Relaxed structures from a DFT study of interstitial H near the interface of amorphous Al2O3 on ZnO(11-20)

They can include metastable forms and reference structures, such as a clean host or a free molecule. Learned potentials proposed many of the starting structures, and made any amorphous part.

A periodic cell (Al50HO139Zn64, charge +1), relaxed in r2SCAN:
254
Lattice="11.2082 0 0 0 10.4233 0 0 0 24.4161" pbc="T T T"
Zn 7.516 2.716 0.256
O 3.917 7.178 0.515
O 9.671 1.751 0.577
Zn 3.808 5.179 0.619
O 7.551 10.075 0.599
Zn 9.546 10.216 0.589
O 1.847 4.63 0.738
O 7.537 4.627 0.689
O 3.768 2.098 0.85
Zn 1.849 2.635 0.785
O 9.454 7.293 0.84
Zn 1.963 7.925 0.765
Zn 7.62 7.955 0.831
O 1.977 9.829 0.791
Zn 3.72 0.09 0.948
Zn 9.293 5.264 0.94
O 6.715 2.097 2.184
Zn 6.627 5.217 2.248
Zn 6.72 0.141 2.314
Zn 10.333 2.53 2.252
O 4.717 4.662 2.28
Zn 4.811 7.816 2.256
O 4.867 9.807 2.335
O 10.369 9.781 2.343
Zn 1.02 10.408 2.348
O 1.027 1.974 2.378
Zn 4.874 2.696 2.397
O 10.396 4.528 2.362
O 1.11 7.189 2.427
O 6.668 7.214 2.36
Zn 10.465 7.825 2.435
Zn 1.024 5.236 2.46
Zn 7.608 2.628 3.849
O 3.898 1.969 3.942
O 9.467 1.965 3.926
O 7.577 4.601 3.909
O 3.9 7.21 3.907
O 7.604 9.794 3.904
Zn 2.019 2.572 3.972
O 2.015 4.553 3.994
Zn 3.863 5.233 3.951
Zn 9.452 5.171 3.991
O 9.478 7.153 4.004
Zn 2.035 7.839 4.022
Zn 7.612 7.809 3.97
O 2.019 9.81 3.978
Zn 3.896 10.408 3.959
Zn 9.472 10.41 3.968
O 6.709 1.954 5.503
Zn 10.427 2.559 5.537
O 4.814 4.564 5.549
Zn 6.685 5.189 5.54
Zn 4.831 7.791 5.549
Zn 6.705 10.397 5.55
O 1.09 1.945 5.595
Zn 4.842 2.583 5.555
O 10.428 4.538 5.581
Zn 1.083 5.171 5.615
O 1.095 7.152 5.621
O 6.695 7.166 5.599
Zn 10.43 7.775 5.604
O 4.838 9.765 5.559
O 10.42 9.756 5.582
Zn 1.079 10.391 5.595
Zn 7.66 2.542 7.118
O 7.642 4.521 7.135
O 3.914 1.929 7.167
O 9.526 1.908 7.181
Zn 2.045 2.55 7.202
O 2.035 4.529 7.219
Zn 9.511 5.139 7.211
Zn 3.897 5.162 7.18
O 3.908 7.141 7.181
O 9.51 7.12 7.231
Zn 2.036 7.763 7.233
Zn 7.646 7.763 7.206
O 2.027 9.741 7.203
O 7.645 9.737 7.162
Zn 3.896 10.373 7.166
Zn 9.513 10.351 7.228
Zn 6.714 5.142 8.737
O 6.751 1.887 8.756
Zn 4.892 2.539 8.754
Zn 10.482 2.505 8.781
O 4.847 4.519 8.796
O 10.462 4.485 8.82
Zn 10.461 7.721 8.829
Zn 4.863 7.75 8.784
O 4.854 9.722 8.762
Zn 6.728 10.331 8.798
Zn 1.095 10.352 8.821
O 1.149 1.909 8.85
Zn 1.12 5.116 8.854
O 1.123 7.101 8.873
O 6.734 7.119 8.86
O 10.441 9.699 8.863
Zn 7.73 2.476 10.329
O 7.668 4.459 10.305
Zn 3.894 10.351 10.348
O 9.598 1.829 10.427
O 3.998 1.912 10.382
Zn 3.92 5.112 10.414
O 3.979 7.09 10.426
Zn 2.115 7.728 10.437
O 2.035 9.693 10.409
O 7.675 9.683 10.401
Zn 2.128 2.514 10.45
O 2.051 4.505 10.48
Zn 9.54 5.037 10.457
O 9.537 7.037 10.467
Zn 7.681 7.721 10.46
Zn 9.555 10.262 10.539
O 4.899 9.691 11.909
O 6.816 1.846 12.019
Zn 10.655 2.379 11.98
Zn 4.9 2.467 12.043
Zn 6.8 5.054 11.956
Zn 10.508 7.643 12.017
O 1.316 1.786 12.124
O 10.52 4.367 12.069
O 4.911 4.498 12.084
Zn 4.89 7.707 12.064
Zn 1.194 10.235 12.137
Zn 6.782 10.214 12.111
Zn 1.176 5.067 12.196
O 1.215 7.121 12.185
O 10.499 9.605 12.225
O 6.793 7.027 12.252
O 8.048 4.202 13.143
O 8.075 9.232 13.231
O 2.63 9.387 13.246
O 3.739 1.589 13.354
O 9.311 1.561 13.388
Al 7.767 2.499 13.398
O 2.488 4.169 13.397
O 3.73 6.775 13.397
O 9.441 6.648 13.528
Al 4.137 10.296 13.496
Al 4.025 5.027 13.583
Al 7.834 7.536 13.635
Al 2.23 7.72 13.567
Al 2.193 2.391 13.726
Al 9.722 4.798 13.671
Al 9.53 10.057 13.868
O 0.242 5.467 14.342
O 0.587 2.845 14.359
O 5.58 10.005 14.384
O 11.089 0.248 14.585
O 6.741 2.049 14.75
Al 10.398 1.942 14.859
O 4.946 4.299 14.893
Al 10.864 6.988 14.993
O 1.136 8.071 14.968
O 9.529 3.679 15.098
O 9.782 8.469 15.148
Al 1.325 4.339 15.284
O 7.418 7.197 15.312
Al 6.787 0.32 15.353
O 8.561 0.169 15.496
Al 1.044 9.84 15.625
O 2.484 0.336 15.687
O 2.549 2.976 15.75
O 2.743 5.551 15.744
Al 6.122 3.215 15.919
H 10.226 8.95 15.886
Al 3.776 4.172 16.288
O 4.897 7.722 16.307
O 6.888 4.796 16.401
Al 6.177 6.447 16.483
O 10.229 1.838 16.647
O 10.192 6.53 16.602
Al 8.671 7.49 16.602
Al 3.164 1.51 16.843
Al 10.069 3.588 16.781
O 4.653 2.711 16.942
O 0.435 4.374 16.881
Al 3.418 6.773 16.988
O 6.321 10.408 17.015
Al 9.438 0.256 17.099
O 11.111 9.733 17.113
O 7.227 2.544 17.297
O 4.622 5.442 17.466
Al 5.005 9.13 17.608
O 1.721 6.886 17.718
O 8.831 8.895 17.711
O 7.319 6.931 17.819
O 3.936 0.093 17.862
Al 7.476 4.179 17.917
Al 0.203 5.933 17.954
O 9.203 4.346 18.14
Al 6.947 1.121 18.27
O 2.137 1.635 18.399
O 3.897 7.908 18.452
O 8.643 0.754 18.649
O 2.809 4.201 18.814
Al 11.059 9.042 18.799
Al 7.626 8.31 18.914
Al 4.536 4.519 19.029
Al 1.333 3.088 19.086
O 10.662 7.309 19.084
Al 2.803 0.178 19.19
O 6.292 4.143 19.226
Al 2.354 7.707 19.158
O 6.144 9.246 19.161
O 1.598 9.286 19.263
O 10.882 2.399 19.417
O 0.392 4.772 19.383
Al 9.983 3.96 19.767
O 6.251 1.497 19.957
Al 9.675 1.275 20.105
O 10.376 9.957 20.165
O 8.629 2.801 20.302
O 2.167 6.675 20.483
O 8.146 7.784 20.499
Al 5.665 10.305 20.514
Al 6.96 3.129 20.576
Al 9.787 6.984 20.628
Al 2.341 4.846 20.664
O 3.868 10.333 20.669
O 1.818 3.074 20.845
O 4.207 4.77 20.762
O 9.467 5.255 20.899
O 11.021 7.665 21.748
O 6.86 4.412 21.813
O 6.621 9.673 21.857
Al 10.861 9.923 21.943
O 1.353 0.199 22.019
O 10.095 1.165 21.968
Al 5.27 5.111 22.116
O 5.437 6.872 22.144
Al 1.584 7.113 22.147
Al 7.084 7.809 22.133
Al 1.641 2.007 22.186
O 1.82 5.29 22.353
Al 3.098 10.135 22.362
Al 8.641 4.961 22.512
O 2.906 8.296 22.539
O 3.278 1.599 22.732
O 8.462 6.81 22.776
O 8.76 3.304 23.087
Al 10.095 2.273 23.358
Al 4.556 7.945 23.416
O 10.151 9.23 23.439
O 0.648 2.812 23.462
O 4.6 4.19 23.496
O 6.11 1.593 23.621
O 10.277 5.33 23.583
Al 10.206 7.374 23.555
O 4.495 9.83 23.578
Al 6.343 10.181 23.627
Al 4.538 2.414 23.678
Al 0.822 5.07 23.753
O 6.37 8.263 23.824
O 0.851 6.992 23.905

A periodic cell (Al50HO139Zn64, charge -1), relaxed in r2SCAN:
254
Lattice="11.2082 0 0 0 10.4233 0 0 0 24.4161" pbc="T T T"
Zn 7.491 2.731 0.259
O 3.928 7.184 0.515
O 9.696 1.749 0.593
Zn 3.815 5.185 0.613
O 7.554 10.078 0.573
Zn 9.55 10.219 0.587
O 1.857 4.636 0.747
O 7.527 4.641 0.707
O 3.776 2.106 0.848
Zn 1.858 2.642 0.793
O 9.461 7.299 0.84
Zn 1.972 7.935 0.753
Zn 7.625 7.949 0.798
O 1.983 9.837 0.802
Zn 3.729 0.096 0.932
Zn 9.29 5.266 0.941
O 6.725 2.106 2.185
Zn 4.823 7.832 2.247
Zn 6.733 0.147 2.293
Zn 10.344 2.542 2.262
O 4.722 4.672 2.279
Zn 6.629 5.238 2.268
O 4.875 9.822 2.325
O 10.375 9.789 2.342
O 1.038 1.985 2.388
Zn 4.883 2.707 2.396
O 10.401 4.541 2.368
O 1.122 7.203 2.42
O 6.682 7.235 2.35
Zn 10.475 7.833 2.43
Zn 1.024 10.42 2.353
Zn 1.03 5.252 2.46
O 3.914 1.985 3.944
O 9.476 1.98 3.932
Zn 7.616 2.641 3.858
O 7.586 4.615 3.915
O 3.921 7.225 3.897
O 7.612 9.813 3.889
Zn 3.911 0.001 3.958
Zn 9.481 0.001 3.971
Zn 2.034 2.588 3.982
O 2.026 4.567 3.985
Zn 3.874 5.247 3.958
Zn 9.461 5.185 4.005
O 9.492 7.167 3.999
Zn 7.629 7.827 3.966
Zn 2.056 7.857 4.008
O 2.034 9.826 3.97
O 6.723 1.97 5.507
O 4.831 4.577 5.541
Zn 4.859 7.804 5.545
O 4.853 9.78 5.548
Zn 6.72 10.412 5.549
O 1.101 1.958 5.591
Zn 4.855 2.597 5.57
Zn 10.437 2.573 5.555
O 10.438 4.551 5.586
Zn 1.095 5.183 5.616
Zn 6.703 5.203 5.561
O 1.114 7.161 5.587
O 6.724 7.182 5.592
Zn 10.451 7.787 5.61
O 10.433 9.769 5.571
Zn 1.09 10.405 5.595
Zn 7.671 2.55 7.144
O 7.663 4.529 7.137
O 7.659 9.749 7.144
O 3.928 1.934 7.168
O 9.538 1.92 7.182
Zn 2.054 2.552 7.221
O 2.056 4.528 7.192
Zn 9.532 5.147 7.244
Zn 3.916 5.166 7.193
O 3.945 7.146 7.161
O 9.541 7.127 7.22
Zn 2.072 7.768 7.201
Zn 7.681 7.773 7.218
O 2.048 9.745 7.177
Zn 3.914 10.378 7.176
Zn 9.528 10.362 7.237
O 1.145 1.889 8.832
O 6.767 1.893 8.768
Zn 4.902 2.533 8.781
Zn 10.479 2.506 8.819
O 4.881 4.51 8.776
O 10.47 4.487 8.841
Zn 6.744 5.142 8.768
O 1.149 7.088 8.788
Zn 4.927 7.749 8.777
O 4.877 9.722 8.751
O 10.447 9.699 8.841
Zn 1.1 10.335 8.814
Zn 6.75 10.335 8.804
Zn 1.135 5.108 8.85
O 6.793 7.117 8.854
Zn 10.489 7.719 8.853
O 7.69 4.471 10.327
O 9.578 1.811 10.424
O 4.017 1.882 10.391
Zn 7.724 2.49 10.382
O 2.103 4.417 10.394
Zn 3.942 5.096 10.416
O 4.05 7.067 10.377
Zn 2.177 7.706 10.356
O 2.06 9.678 10.37
O 7.674 9.652 10.375
Zn 3.915 10.323 10.37
Zn 2.13 2.447 10.467
Zn 9.567 5.06 10.526
O 9.599 7.055 10.47
Zn 7.72 7.684 10.516
Zn 9.551 10.231 10.557
O 4.889 9.67 11.939
O 6.797 1.796 12.036
Zn 10.621 2.321 12.017
Zn 6.829 5.064 12.021
O 1.409 6.939 11.956
O 1.296 1.744 12.125
Zn 4.887 2.453 12.086
O 10.55 4.304 12.085
O 4.923 4.485 12.071
Zn 1.206 4.99 12.125
Zn 10.593 7.559 12.128
Zn 4.835 7.678 12.097
Zn 1.166 10.185 12.127
Zn 6.778 10.176 12.095
O 10.484 9.616 12.176
O 6.728 7.041 12.254
O 8.044 4.094 13.121
O 9.225 6.478 13.243
O 8.054 9.234 13.206
O 2.587 9.342 13.211
O 2.493 4.107 13.33
O 3.713 1.548 13.36
O 9.315 1.511 13.424
Al 7.766 2.419 13.425
O 3.693 6.757 13.424
Al 2.123 7.681 13.549
H 0.324 7.87 13.538
Al 4.088 10.251 13.525
Al 3.994 5.006 13.562
Al 7.861 7.529 13.612
Al 2.171 2.362 13.736
Al 9.703 4.803 13.676
Al 9.579 9.913 13.928
O 0.574 2.835 14.372
O 0.21 5.501 14.394
O 5.506 9.972 14.457
O 11.106 0.213 14.639
O 6.752 2.007 14.801
O 4.901 4.228 14.849
Al 10.398 1.904 14.868
O 9.852 8.374 14.954
O 9.518 3.676 15.106
Al 11.158 7.138 15.065
Al 1.246 4.318 15.338
Al 6.765 0.272 15.367
O 7.477 7.284 15.352
O 1.512 8.075 15.353
O 8.526 0.036 15.512
O 2.447 0.38 15.712
O 2.689 5.524 15.712
O 2.516 2.986 15.787
Al 1.028 9.822 15.752
Al 6.144 3.227 15.941
Al 3.765 4.176 16.253
O 6.842 4.854 16.262
O 4.94 7.74 16.307
Al 8.943 7.699 16.324
Al 6.231 6.514 16.441
O 10.146 1.794 16.637
O 10.324 6.613 16.612
Al 9.951 3.54 16.81
Al 3.154 1.531 16.855
O 0.362 4.294 16.948
Al 3.348 6.802 16.91
O 4.65 2.725 16.957
O 6.311 0.08 17.057
Al 9.438 0.154 17.078
O 11.093 9.748 17.248
O 7.279 2.748 17.348
O 4.525 5.436 17.446
Al 4.996 9.15 17.59
O 8.683 8.782 17.678
O 1.713 6.772 17.792
O 3.934 0.112 17.87
Al 7.414 4.576 17.911
Al 0.159 5.903 17.974
O 7.188 6.585 18
Al 7.009 1.26 18.213
O 9.179 4.438 18.165
O 2.113 1.613 18.423
O 3.827 7.951 18.368
O 8.652 0.724 18.623
O 2.753 4.172 18.848
Al 7.556 8.096 18.87
Al 11.086 9.039 18.877
Al 4.477 4.519 19
Al 1.288 3.075 19.064
O 10.648 7.318 19.128
O 6.11 9.106 19.135
Al 2.803 0.16 19.189
O 6.236 4.189 19.22
Al 2.348 7.667 19.156
O 1.611 9.258 19.339
O 10.835 2.405 19.376
O 0.37 4.778 19.45
Al 9.945 3.963 19.762
O 6.26 1.485 19.905
Al 9.653 1.271 20.075
O 10.362 9.959 20.217
O 8.612 2.785 20.32
Al 5.693 10.268 20.427
Al 6.934 3.144 20.501
O 2.19 6.671 20.512
O 8.121 7.735 20.502
Al 2.28 4.824 20.639
Al 9.772 6.961 20.638
O 3.889 10.325 20.663
O 1.753 3.047 20.85
O 4.161 4.748 20.758
O 9.429 5.238 20.92
O 6.838 4.386 21.802
O 11.003 7.602 21.779
O 6.613 9.667 21.826
O 1.357 0.194 22.049
O 10.115 1.204 21.984
Al 10.856 9.968 21.97
Al 5.245 5.096 22.083
O 5.426 6.858 22.141
Al 7.075 7.797 22.108
Al 1.628 2.003 22.198
Al 1.582 7.095 22.152
Al 3.112 10.134 22.34
O 1.801 5.27 22.355
Al 8.599 4.951 22.512
O 2.9 8.294 22.554
O 3.275 1.603 22.73
O 8.435 6.795 22.803
O 8.743 3.311 23.132
Al 10.096 2.296 23.378
Al 4.554 7.942 23.404
O 10.157 9.227 23.44
O 0.654 2.824 23.491
O 4.599 4.192 23.494
Al 10.212 7.358 23.548
O 6.103 1.593 23.628
O 10.274 5.324 23.6
O 4.495 9.832 23.571
Al 6.342 10.182 23.594
Al 4.535 2.418 23.668
Al 0.819 5.056 23.76
O 6.365 8.269 23.804
O 0.859 6.981 23.921

A periodic cell (Al50HO139Zn64, charge -1), relaxed in r2SCAN:
254
Lattice="11.2082 0 0 0 10.4233 0 0 0 24.4161" pbc="T T T"
Zn 7.495 2.723 0.266
O 3.932 7.178 0.54
O 9.672 1.74 0.612
Zn 3.815 5.182 0.631
O 7.553 10.069 0.584
Zn 9.546 10.211 0.599
O 7.522 4.64 0.71
Zn 1.864 2.639 0.802
O 1.86 4.638 0.777
Zn 1.978 7.936 0.771
Zn 7.628 7.948 0.816
O 1.987 9.839 0.807
O 3.779 2.1 0.866
Zn 9.285 5.259 0.946
O 9.459 7.291 0.854
Zn 3.733 0.095 0.956
O 6.73 2.111 2.179
Zn 6.735 0.154 2.298
Zn 10.346 2.549 2.26
O 4.725 4.682 2.297
Zn 6.629 5.249 2.267
Zn 4.823 7.839 2.266
O 4.882 9.826 2.343
O 10.38 9.791 2.349
Zn 1.027 0 2.362
O 1.034 1.987 2.39
Zn 4.893 2.72 2.394
O 10.403 4.547 2.374
O 1.126 7.215 2.445
O 6.681 7.242 2.366
Zn 10.477 7.838 2.436
Zn 1.027 5.265 2.478
Zn 7.624 2.659 3.843
O 3.915 2.002 3.933
O 9.476 1.993 3.926
O 7.587 4.63 3.914
O 3.915 7.245 3.916
O 7.622 9.827 3.891
Zn 3.91 0.02 3.962
Zn 9.489 0.017 3.974
Zn 2.04 2.61 3.96
O 2.027 4.589 4.002
Zn 9.46 5.204 4.003
Zn 3.872 5.271 3.963
O 9.493 7.183 4.008
Zn 7.63 7.846 3.974
Zn 2.052 7.876 4.037
O 2.036 9.842 3.983
Zn 6.728 0.013 5.545
O 6.728 1.993 5.489
Zn 4.87 2.633 5.537
Zn 10.441 2.6 5.537
O 4.832 4.611 5.548
O 4.862 9.806 5.544
Zn 1.097 0.006 5.612
O 1.097 1.98 5.553
O 10.441 4.579 5.582
Zn 1.091 5.225 5.62
Zn 6.703 5.233 5.552
O 1.113 7.201 5.631
O 6.716 7.208 5.597
Zn 4.853 7.834 5.562
Zn 10.446 7.818 5.612
O 10.44 9.795 5.576
O 3.932 1.979 7.121
Zn 2.067 2.611 7.139
Zn 7.679 2.581 7.117
O 7.661 4.56 7.129
O 7.675 9.778 7.133
Zn 3.922 0.001 7.159
O 9.537 1.951 7.157
O 2.051 4.587 7.204
Zn 3.913 5.217 7.19
Zn 9.529 5.179 7.232
O 3.929 7.19 7.177
O 9.528 7.159 7.219
Zn 7.665 7.807 7.222
O 2.059 9.79 7.2
Zn 9.54 10.398 7.242
Zn 2.061 7.818 7.257
O 1.149 1.95 8.724
O 6.767 1.924 8.734
Zn 4.923 2.593 8.709
Zn 6.738 5.184 8.749
O 4.889 9.765 8.723
Zn 10.488 2.538 8.786
O 10.479 4.522 8.821
O 4.871 4.57 8.78
Zn 1.123 5.197 8.845
O 6.745 7.155 8.847
Zn 4.875 7.797 8.809
Zn 10.484 7.779 8.828
O 10.495 9.749 8.833
Zn 6.765 10.364 8.793
O 1.15 7.173 8.879
Zn 1.143 10.403 8.855
O 4.004 1.945 10.286
Zn 7.727 2.524 10.338
Zn 2.167 2.647 10.262
O 7.691 4.503 10.3
O 7.77 9.674 10.312
Zn 3.915 10.386 10.328
O 9.554 1.812 10.36
O 2.091 4.619 10.433
Zn 3.967 5.177 10.433
O 3.973 7.148 10.42
O 9.576 7.089 10.419
O 2.06 9.735 10.439
Zn 9.563 5.102 10.488
Zn 7.698 7.716 10.483
Zn 2.096 7.761 10.521
Zn 9.642 10.242 10.568
O 1.214 1.97 11.772
O 5.046 9.759 11.794
Zn 10.553 2.375 11.938
O 6.849 1.823 12.006
Zn 4.939 2.446 11.964
O 4.948 4.446 12.035
Zn 6.827 5.084 11.991
Zn 6.906 10.225 12.023
O 10.524 4.347 12.052
Zn 10.503 7.603 12.096
Zn 4.829 7.764 12.107
Zn 1.188 5.018 12.214
O 1.238 7.085 12.248
O 6.717 7.062 12.221
O 10.59 9.595 12.221
Zn 1.294 10.285 12.224
O 8.018 4.108 13.115
O 2.961 9.135 13.1
O 8.127 9.221 13.132
O 3.768 1.556 13.211
O 9.217 6.474 13.156
O 2.488 4.024 13.335
O 9.325 1.501 13.412
Al 2.064 2.207 13.384
Al 7.778 2.425 13.428
O 3.792 6.604 13.384
Al 4.248 10.283 13.383
Al 9.678 4.804 13.627
Al 4.022 4.862 13.551
Al 7.864 7.535 13.554
Al 2.355 7.619 13.607
H 1.657 0.587 13.653
Al 9.613 9.904 13.905
O 0.623 2.786 14.331
O 0.215 5.479 14.346
O 5.603 9.941 14.374
O 10.991 0.211 14.789
O 6.814 1.968 14.825
O 9.955 8.277 14.781
Al 10.413 1.924 14.859
O 4.873 4.09 14.867
O 9.524 3.671 15.05
Al 11.164 7.016 15.143
O 1.374 8.088 15.066
Al 1.28 4.225 15.326
O 7.526 7.313 15.313
Al 6.784 0.231 15.375
O 8.519 10.28 15.532
O 2.717 5.506 15.686
Al 0.985 9.815 15.773
O 2.45 0.215 15.99
Al 6.129 3.178 15.951
O 2.412 2.985 16.099
O 6.815 4.841 16.245
Al 8.983 7.844 16.238
Al 3.749 4.104 16.295
O 4.958 7.686 16.332
Al 6.312 6.534 16.405
O 10.07 1.823 16.624
O 10.284 6.668 16.635
Al 9.896 3.575 16.778
O 0.275 4.369 16.864
Al 3.125 1.502 16.982
O 4.665 2.649 16.983
Al 3.407 6.709 16.962
O 6.298 0.049 17.053
Al 9.434 0.176 17.086
O 11.046 9.696 17.264
O 7.262 2.737 17.359
O 4.477 5.334 17.501
Al 4.986 9.124 17.64
O 1.693 6.78 17.733
O 8.661 8.749 17.694
Al 7.363 4.572 17.92
O 4.005 0.112 18.037
Al 0.135 5.886 17.97
O 7.136 6.54 18.02
Al 6.975 1.244 18.22
O 9.131 4.43 18.16
O 3.821 7.894 18.387
O 8.632 0.712 18.627
O 2.119 1.573 18.578
Al 7.55 8.044 18.876
Al 11.069 9.018 18.905
O 2.73 4.147 18.961
Al 4.462 4.46 19.058
O 10.656 7.293 19.145
Al 2.318 7.624 19.147
Al 1.277 3.045 19.156
O 6.113 9.065 19.157
Al 2.804 0.11 19.284
O 6.22 4.151 19.25
O 10.819 2.373 19.392
O 0.324 4.741 19.403
O 1.598 9.214 19.367
Al 9.918 3.938 19.745
O 6.253 1.458 19.926
Al 9.634 1.251 20.089
O 10.344 9.941 20.238
O 8.601 2.761 20.334
Al 5.685 10.236 20.439
Al 6.927 3.114 20.526
O 2.169 6.633 20.515
O 8.123 7.699 20.51
Al 2.32 4.798 20.717
Al 9.775 6.932 20.652
O 3.894 10.273 20.74
O 4.18 4.71 20.82
O 1.69 3.066 20.942
O 9.434 5.21 20.928
O 6.852 4.367 21.823
O 11.004 7.583 21.794
O 6.619 9.645 21.838
O 10.117 1.192 22.006
Al 10.847 9.954 21.986
O 1.354 0.165 22.073
Al 5.269 5.079 22.128
Al 7.082 7.781 22.118
Al 1.61 1.972 22.248
O 5.433 6.84 22.164
Al 1.584 7.09 22.166
O 1.839 5.28 22.413
Al 3.11 10.11 22.392
Al 8.607 4.933 22.519
O 2.903 8.269 22.583
O 3.265 1.585 22.762
O 8.444 6.779 22.812
O 8.749 3.301 23.15
Al 10.096 2.282 23.401
Al 4.563 7.925 23.426
O 0.65 2.787 23.543
O 4.615 4.177 23.533
O 10.145 9.214 23.452
O 6.103 1.578 23.631
O 10.283 5.313 23.613
Al 10.206 7.349 23.561
O 4.5 9.812 23.605
Al 6.344 10.166 23.602
Al 4.537 2.402 23.685
Al 0.826 5.08 23.799
O 6.374 8.252 23.817
O 0.851 6.988 23.947
